DFT results

Task: estimate the PET-OMAD-S (machine-learned potential) result for I1 P2 Sr1 Ta1 (Ima2).
Answer: lowest zone-center optical phonon frequency (negative if imaginary) -59.31 1/cm

Task: estimate the MACE-MPA-0 (machine-learned potential) result for MoOs2Al (Fm-3m) (on the lattice of MoFe2Al).
Answer: lowest zone-center optical phonon frequency (negative if imaginary) 222.5 1/cm

Task: estimate the PET-OMAD-S (machine-learned potential) result for ordered Mg0.5Zn0.5SiO3 (R3).
Answer: lowest zone-center optical phonon frequency (negative if imaginary) 150.9 1/cm

Q: What does PET-OMat-S+D3(BJ) (machine-learned potential) give for sulphur (P3121) (+2.4% biaxial strain in the (11-20) plane)?
A: The lowest zone-center optical phonon frequency (negative if imaginary) is 123.7 1/cm.

Task: estimate the PET-OMat-S (machine-learned potential) result for ordered Cd0.4Zn0.6S0.8Se0.2 (R3m).
Answer: lowest zone-center optical phonon frequency (negative if imaginary) 27.87 1/cm

Q: What does MACE-MPA-0 (machine-learned potential) give for Ca1 Fe4 Ti1 (F-43m)?
A: The lowest zone-center optical phonon frequency (negative if imaginary) is 135.3 1/cm.

Q: What does GFN1-xTB (tight binding) give for Cd1 Pb5 Se6 (C2/m)?
A: The lowest zone-center optical phonon frequency (negative if imaginary) is 30.24 1/cm.

Q: What does DFT (LDA) give for ordered Sc0.5Al0.5N (P4/mmm) (-1.6% biaxial strain in the (110) plane)?
A: The lowest zone-center optical phonon frequency (negative if imaginary) is 155.2 1/cm.

Q: What does PET-OMat-S (machine-learned potential) give for O4 W1 Zr1 (Pc)?
A: The lowest zone-center optical phonon frequency (negative if imaginary) is 93.05 1/cm.

Task: estimate the DFT-PBEsol result for Al1 Cu2 O4 Sc1 (P-3m1).
Answer: lowest zone-center optical phonon frequency (negative if imaginary) 57.05 1/cm and direction-averaged optical dielectric constant 5.899

Q: What does DFT-PBEsol give for In1 Li2 Pd1 (F-43m)?
A: The lowest zone-center optical phonon frequency (negative if imaginary) is 144.0 1/cm.

Q: What does DFT-PBE give for B2 ruthenium aluminide (+1.2% uniaxial strain along [110])?
A: The lowest zone-center optical phonon frequency (negative if imaginary) is 295.5 1/cm.

In the lab, Ta2O5 (phase not stated) shows an electronic permittivity of 4.84 (refractive index squared).
Q: What does DFT-PBE give for Ta2O5 (I4/mmm)?
A: The lowest zone-center optical phonon frequency (negative if imaginary) is -175.9 1/cm and the direction-averaged optical dielectric constant is 4.108.

Task: estimate the DFT-PBEsol result for Li5NCl2 (R-3m) (+0.75% uniaxial strain along [1-100]).
Answer: lowest zone-center optical phonon frequency (negative if imaginary) 102.9 1/cm, direction-averaged optical dielectric constant 3.725 and directionally averaged long-wavelength refractive index 1.930

Q: What does DFT-PBEsol give for titanium orthosilicate (F-43m)?
A: The lowest zone-center optical phonon frequency (negative if imaginary) is 20.81 1/cm.

Q: What does PET-OMat-S+D3(BJ) (machine-learned potential) give for Be1 Se2 Zn1 (P3m1)?
A: The lowest zone-center optical phonon frequency (negative if imaginary) is 70.66 1/cm.

Task: estimate the GFN1-xTB (tight binding) result for cubic indium(III) phosphide (F-43m) (-2.25% uniaxial strain along [110], other dimensions held).
Answer: lowest zone-center optical phonon frequency (negative if imaginary) 344.1 1/cm

Task: estimate the DFT-PBE result for CuPt-ordered In0.5Ga0.5Sb (-2.4% biaxial strain in the (0001) plane).
Answer: lowest zone-center optical phonon frequency (negative if imaginary) 35.01 1/cm

Q: What does MACE-MPA-0 (machine-learned potential) give for Nb1 O6 Sr2 Ti1 (P4/mmm)?
A: The lowest zone-center optical phonon frequency (negative if imaginary) is -71.09 1/cm.

Q: What does PET-OMat-S (machine-learned potential) give for C1 Cr2 Mn2 (P4/mmm)?
A: The lowest zone-center optical phonon frequency (negative if imaginary) is 52.05 1/cm.

Q: What does DFT-PBEsol give for CsTlHfF6 (P3m1)?
A: The lowest zone-center optical phonon frequency (negative if imaginary) is 20.83 1/cm and the direction-averaged optical dielectric constant is 2.634.

Task: estimate the revPBE+D3 result for ordered GaTe0.5Se0.5 (R3m).
Answer: lowest zone-center optical phonon frequency (negative if imaginary) 46.03 1/cm

Task: estimate the DFT-r2SCAN result for rutile-type ferrous fluoride (+1% uniaxial strain along [001]).
Answer: lowest zone-center optical phonon frequency (negative if imaginary) 63.66 1/cm

Task: estimate the EAM (force field) result for B11 ZrAg (-1.5% biaxial strain in the (100) plane).
Answer: lowest zone-center optical phonon frequency (negative if imaginary) 114.5 1/cm